Q: What does DFT-PBEsol give for a (001) slab of Pt4Rh5 [I4/mmm, No. 139] (5.8 Å film) (remark: doubtful)?
A: The near-Fermi-level density of states (DOS, window half-width ≈ 0.2 eV) is 1.802 states/eV per atom.

Task: estimate the DFT-r2SCAN result for a (110) slab of Al2YLa [P4/mmm, No. 123] (5.2 Å film).
Answer: near-Fermi-level density of states (DOS, window half-width ≈ 0.2 eV) 0.740 states/eV per atom

Q: What does DFT-r2SCAN give for a (100) slab of GaIr2Ta (about 8 Å thick ({110} on the underlying tetragonal axes), with Si for the outermost Ga) (remark: doubtful)?
A: The near-Fermi-level density of states (DOS, window half-width ≈ 0.2 eV) is 0.590 states/eV per atom.

Task: estimate the DFT-PBEsol result for NiCo3 [Pmmn, No. 59].
Answer: near-Fermi-level density of states (DOS, window half-width ≈ 0.2 eV) 0.696 states/eV per atom, degree of spin polarisation around EF -54.20 % and maximum local spin moment 1.673 μB